First-principles data

Q: What does r2SCAN give for MoMg₃O₆ [R3̄, #148]?
A: The static dielectric constant is 27.1.

Task: estimate the r2SCAN+U and HSE06 result for NiSO4 [Cmcm].
Answer: static dielectric constant 6.3

Task: estimate the r2SCAN and r2SCAN+rVV10 result for SnOF₂ [Pca2₁, #29].
Answer: static dielectric constant 11.4

Task: estimate the r2SCAN and HSE06 result for brown phase CuNd₂BaO₅.
Answer: static dielectric constant 20.6
In the lab, it shows a static permittivity of 17.6 (ceramic, microwave frequency (GHz)).

Q: What does r2SCAN give for Y4Zr3O12 [P1]?
A: The static dielectric constant is 21.1.

Task: estimate the r2SCAN result for Ga₉Tl₃O₂S₁₃ [P6̄, #174].
Answer: static dielectric constant 21.5

Task: estimate the r2SCAN result for Ba5Tm8Zn4O21 [I4/m].
Answer: static dielectric constant 18.0

Task: estimate the r2SCAN result for Cu6SnWS8 [F-43m].
Answer: static dielectric constant 8.3

Task: estimate the r2SCAN result for SrSi₇P₁₀ [P1, #1].
Answer: static dielectric constant 16.6

Task: estimate the r2SCAN and HSE06 result for RuSr₃NaO₆ [R3̄c, #167].
Answer: static dielectric constant 14.1

Task: estimate the r2SCAN and HSE06 result for Sc2IrO6 [P42/mnm].
Answer: static dielectric constant 26.2

Q: What does r2SCAN and r2SCAN+rVV10 give for PdP₂S₆ [C2, #5]?
A: The static dielectric constant is 12.3.

Q: What does r2SCAN+U and HSE06 give for BiCrO4 [Cmcm] (remark: has imaginary modes)?
A: The static dielectric constant is 26.2.

Task: estimate the r2SCAN result for TiLaF₇ [P2₁/c, #14].
Answer: static dielectric constant 9.9

Task: estimate the r2SCAN result for Ti₂PbO₆ [C2/m, #12].
Answer: static dielectric constant 33.4

Task: estimate the r2SCAN and r2SCAN+rVV10 result for ZnBaOTe [P6₃mc, #186].
Answer: static dielectric constant 11.1